crystal, space group, method, volume per atom [Å³ per atom]
ordered PtGe0.5Si0.5, "P2_1/m, monoclinic", GGA-PBE, 16.2
ordered Mg0.5Cd0.5Te, "R3m, rhombohedral", DFT-LDA, 32.7